DFT results

Compound, Space group, Theory, DOS near EF (about ±0.4 eV) [states/eV per atom]
TaSi5C3Ge3, P3m1, WC, 0.266